First-principles data

| Crystal | Symmetry | Method | Calculated bandgap [eV] |
|---|---|---|---|
| cesium cadmium fluoride (Cs<sub>2</sub>Cd<sub>2</sub>F<sub>7</sub>) | C2/m | hybrid DFT (HSE06) | 0.18 |
| scandium niobium nitride (Sc<sub>3</sub>NbN<sub>4</sub>) | Cmmm | hybrid DFT (HSE06) | 0.00 |
| potassium lead actinium chloride (KPb<sub>2</sub>AcCl<sub>8</sub>) | Pmmm | hybrid DFT (HSE06) | 4.36 |
| yttrium magnesium manganese hydride (YMg2MnH8) | No. 164 | hybrid DFT (HSE06) | 2.20 |
| Cs<sub>2</sub>RhOCl<sub>5</sub> | Cmcm | r²SCAN+rVV10 | 1.51 |
| rubidium sodium thallium selenide (RbNaTlSe<sub>2</sub>) | C2/m | r²SCAN+rVV10 | 0.00 |
| Fe2InCl8 | Cm | hybrid DFT (HSE06) | 1.18 |
| Fr2AgBiF6 | Fm-3m | DFT (r2SCAN) | 3.26 |
| Ba<sub>2</sub>CePoO<sub>6</sub> | R-3 | DFT (r2SCAN) | 1.52 |
| C16H12Cl2CoN8 | P-1 | hybrid DFT (HSE06) | 3.62 |
| half-Heusler LiGaSi | - | hybrid DFT (HSE06) | 0.55 |
| barium silver iron fluoride (BaAgFeF<sub>7</sub>) | Cc | hybrid DFT (HSE06) | 3.13 |
| Sc(ClO<sub>4</sub>)<sub>2</sub>(OH)·H<sub>2</sub>O | P2<sub>1</sub>/c | hybrid DFT (HSE06) | 6.56 |
| In2CrNpO8 | Cmmm | hybrid DFT (HSE06) | 2.41 |
| Hf-Ru-Rh compound Hf<sub>4</sub>RuRh<sub>3</sub> | P4/mmm | DFT (r2SCAN) | 0.00 |
| C7H7CeN2O8 | P-1 | hybrid DFT (HSE06) | 2.23 |
| rubidium cerium uranium telluride (Rb4Ce3UTe8) | No. 166 | r²SCAN+rVV10 | 0.52 |
| lithium lead osmium chloride (Li<sub>2</sub>PbOsCl<sub>8</sub>) | P-1 | hybrid DFT (HSE06) | 1.39 |
| thallium barium yttrium bromide (TlBaYBr<sub>6</sub>) | P-31c | r²SCAN+rVV10 | 3.95 |
| Sr2CdNpO6 | P21/c | r²SCAN+U | 2.70 |
| K<sub>2</sub>Mn(SO<sub>4</sub>)F<sub>3</sub> | Pbcn | hybrid DFT (HSE06) | 3.63 |
| CuIn<sub>2</sub>AsTe<sub>2</sub> | I-4m2 | hybrid DFT (HSE06) | 0.63 |
| C<sub>8</sub>H<sub>4</sub>CuN<sub>2</sub>O<sub>4</sub> | Pnma | hybrid DFT (HSE06) | 2.26 |
| Ba<sub>2</sub>GaTeS<sub>5</sub> | Cmc2<sub>1</sub> | hybrid DFT (HSE06) | 0.00 |